Simulation summary

r²SCAN predicts that Rh2YLaGe4 in No. 71 has a nearest-neighbour Rh–Ge distance of 2.46 Å, a nearest-neighbour Y–Ge distance of 2.98 Å and a nearest-neighbour La–Rh distance of 3.25 Å.
r2SCAN+rVV10 predicts that TlRb2CsCl4 in No. 10 has a nearest-neighbour Rb–Cl distance of 3.22 Å, a nearest-neighbour Tl–Cl distance of 3.27 Å and a nearest-neighbour Cs–Cl distance of 3.37 Å.
r²SCAN gives Zn5AgSr2 in No. 63 a shortest Zn–Zn distance of 2.53 Å, a nearest-neighbour Ag–Zn distance of 2.69 Å and a nearest-neighbour Sr–Zn distance of 3.23 Å.
r²SCAN predicts that SmAsO4 in I41/a has a nearest-neighbour As–O distance of 1.70 Å and a nearest-neighbour Sm–O distance of 2.40 Å.
r²SCAN predicts that InRhCa in No. 62 has a nearest-neighbour Rh–In distance of 2.72 Å and a nearest-neighbour Ca–Rh distance of 3.09 Å.
r2SCAN+rVV10 predicts that BiEu4I5 in No. 12 has a nearest-neighbour Eu–Bi distance of 3.22 Å and a nearest-neighbour Eu–I distance of 3.23 Å.
r²SCAN gives InMgSr2 in No. 225 a nearest-neighbour Sr–In distance of 3.55 Å and a nearest-neighbour Sr–Mg distance of 3.55 Å.
r2SCAN+U gives V3(PO4)2 in P21/c a nearest-neighbour P–O distance of 1.53 Å and a nearest-neighbour V–O distance of 2.11 Å.
r²SCAN gives ZnMnLa4 in No. 12 a shortest Mn–Mn distance of 2.59 Å and a nearest-neighbour La–Zn distance of 3.00 Å.
r²SCAN gives Ni3Zr2 in No. 64 a shortest Ni–Ni distance of 2.34 Å and a nearest-neighbour Zr–Ni distance of 2.63 Å.
r²SCAN predicts that ZrRh in Pm-3m has a nearest-neighbour Zr–Rh distance of 2.84 Å.
r2SCAN+rVV10 gives V2CdO2F8 in No. 2 a nearest-neighbour V–O distance of 1.55 Å, a nearest-neighbour V–F distance of 1.81 Å and a nearest-neighbour Cd–F distance of 2.23 Å.